Calculated properties

Ru₃Sb [Pm3̄m], at the lattice parameters of Ni₃Sb / SevenNet-l3i5 (machine-learned potential) / longitudinal sound velocity v_l (polycrystalline): 6.649 km s⁻¹ / polycrystalline transverse sound velocity: 2.555 km s⁻¹ / Debye temperature from elastic constants: 367.7 K